Calculated properties

compound, space group, system, method, remark, result
orthorhombic Ir3Co5Rh, "Imm2, #44", -, MACE-MPA-0 (machine-learned potential), -, volume per atom 13 Å^3/atom
hexagonal ScTe (scandium monotelluride), "P63/mmc, #194", -, PBEsol+SOC, -, "near-Fermi-level density of states (DOS, window half-width ≈ 0.4 eV) 0.616 states/eV per atom"
orthorhombic PdPt3W2, "Pmm2, #25", -, PET-OMAD-S (machine-learned potential), -, compression modulus 290 GPa
cubic Mo3TaC4, "Pm-3m, #221", -, DFT-LDA, -, volume per atom 10 Å^3/atom
tetragonal Cd5MgTe6, "P-4m2, #115", "tellurium-site antimony (Sb_Te) (site 1 of 3), substituted fraction x = 1/12", r2SCAN+D4, doubtful, total magnetic moment per cell 0.333 Bohr magnetons; largest atomic spin magnetic moment 0.111 Bohr magnetons
RuIr4Co3, P4/mmm, -, vdW-DF-cx, -, "near-Fermi-level density of states (DOS, window half-width ≈ 0.2 eV) 1.257 states/eV per atom; spin polarisation in the vicinity of the Fermi level -5.84 %; largest atomic spin magnetic moment 1.142 Bohr magnetons"
rhombohedral Hg2NaRbBr6, "R-3, #148", -, hybrid DFT (HSE06), -, volume per atom 38 Å^3/atom
hexagonal Co6MgAsP3, "P-6m2, #187", "cobalt-site iron (Fe_Co) (4-fold site), substituted fraction x = 1/18", DFT (PBEsol), -, "near-Fermi-level density of states (DOS, window half-width ≈ 0.4 eV) 0.620 states/eV per atom; spin polarisation in the vicinity of the Fermi level -0.14 %; total magnetic moment per cell 0.140 Bohr magnetons; largest atomic spin magnetic moment 0.102 Bohr magnetons"
monoclinic HfSeTe, "C2/m, #12", "neutral tellurium vacancy (V_Te), 36 atoms/cell", r2SCAN+D3(BJ), -, "near-Fermi-level density of states (DOS, window half-width ≈ 0.4 eV) 0.317 states/eV per atom"
orthorhombic Y2La4SbP3, "Amm2, #38", -, vdW-DF-cx, -, computed band gap Eg 0.0 eV
monoclinic Ta2Zr3C5, "C2/m, #12", "(1 0 0) surface, 14.0 Å thick", AM05, doubtful: it includes the strain energy of another functional's geometry, surface formation energy 4.4 J m⁻²
monoclinic Sr2V2O7 (distrontium divanadate), "C2/m, #12", "(1 1 0) surface, 11.8 Å thick", hybrid DFT (HSE06), -, surface formation energy 0.5 J m⁻²
monoclinic WAs2 (tungsten diarsenide), "C2/m, #12", "tungsten-site ruthenium (Ru_W), substituted fraction x = 1/12", hybrid DFT (HSE06), -, "near-Fermi-level density of states (DOS, window half-width ≈ 0.4 eV) 0.277 states/eV per atom"
orthorhombic Fe3B4, "Immm, #71", "boron-site carbon (C_B) (9-fold site), substituted fraction x = 1/20", DFT (PBEsol), -, "near-Fermi-level density of states (DOS, window half-width ≈ 0.4 eV) 0.642 states/eV per atom; spin polarisation in the vicinity of the Fermi level -31.69 %; total magnetic moment per cell 15.88 Bohr magnetons; largest atomic spin magnetic moment 1.244 Bohr magnetons"
ZrPdSi, Pnma, "V substituting for Zr, 1 in 8", PET-OMat-S (machine-learned potential), -, energy of substitution 1.7 eV
orthorhombic Ti4CN3, "Cmmm, #65", -, PBEsol+U, -, "near-Fermi-level density of states (DOS, window half-width ≈ 0.4 eV) 0.355 states/eV per atom"
orthorhombic Rh5Sc6Ge, "Immm, #71", -, PET-MAD-S 1.6 (machine-learned potential), without LO-TO splitting, highest Γ-point phonon frequency 295 cm^-1
rhombohedral SnInTe, "R-3m, #166", "nanosheet, 2-layer", HSE06+D3(BJ), -, computed band gap Eg 0.7 eV
triclinic Al11RhCa, "P-1, #2", -, DFT (r2SCAN), -, "near-Fermi-level density of states (DOS, window half-width ≈ 0.4 eV) 0.347 states/eV per atom"
monoclinic In2Ag3Au4, "C2/m, #12", "(0 0 1) surface, 8.4 Å thick", hybrid DFT (HSE06), -, "near-Fermi-level density of states (DOS, window half-width ≈ 0.2 eV) 0.329 states/eV per atom"
orthorhombic V3SiC, "Pnma, #62", "(0 0 1) surface, 16.7 Å thick", DFT (PBEsol), -, "near-Fermi-level density of states (DOS, window half-width ≈ 0.2 eV) 0.753 states/eV per atom"
monoclinic NbTaAl2O8, "Cm, #8", "neutral oxygen vacancy (V_O) (site 7 of 8), 36 atoms/cell", r2SCAN0, -, computed maximum gap around the Fermi energy 3.597 eV; computed ε(lowest unoccupied) − ε(highest occupied) 2.708 eV
Nb2TeS2, Cm, -, SCAN+rVV10, doubtful: it includes the strain energy of another functional's geometry, formation energy referenced to the C2/m phases of Nb2Te3 and Nb2S3 54.17 meV atom⁻¹
monoclinic Ti6Si2CN2, "C2, #5", -, DFT (PBEsol), -, "near-Fermi-level density of states (DOS, window half-width ≈ 0.4 eV) 0.505 states/eV per atom"
trigonal GeC (germanium carbide), "P3m1, #156", "carbon-site boron (B_C) (site 4 of 5), substituted fraction x = 1/15", DFT (PBEsol), -, energy of substitution 0.7 eV
CdBr2, R-3m, "sheet, 2 layers", HSE06+D3, -, nearest-neighbor distance averaged over all atoms 2.793 Å; thickness d from the bottommost to the topmost atom 9.612 Å; average interlayer distance d 6.495 Å
ZrPdAs2, -, "thin (100)-oriented layer, with a thickness of about 8 Å, orientation given in the ordered crystal's own axes", hybrid DFT (HSE06), -, computed band gap Eg 0.0 eV
triclinic BiSn5Cu5Au, "P1, #1", "neutral copper-on-tin antisite (Cu_Sn) (site 2 of 5), 24 atoms/cell", r2SCAN+SOC, -, "near-Fermi-level density of states (DOS, window half-width ≈ 0.4 eV) 0.347 states/eV per atom"
monoclinic Sn2Pb3Se2Te3, "C2/m, #12", "(1 0 0) surface, 19.1 Å thick", SCAN+rVV10, -, VBM depth below vacuum 4.4 eV
monoclinic CoRh4, "C2/m, #12", "(0 0 1) surface, 11.2 Å thick", DFT (PBEsol), -, "near-Fermi-level density of states (DOS, window half-width ≈ 0.2 eV) 1.621 states/eV per atom; spin polarisation in the vicinity of the Fermi level -8.91 %; largest atomic spin magnetic moment 1.565 Bohr magnetons"
orthorhombic NiMgSi, "Pnma, #62", "nickel-site copper (Cu_Ni), substituted fraction x = 1/8", rMS-RPBEl, -, "near-Fermi-level density of states (DOS, window half-width ≈ 0.4 eV) 0.359 states/eV per atom"
Cs3AgF4, Immm, "(100) surface, 6.0 Å film", r2SCAN+rVV10, -, VBM depth below vacuum 2.9 eV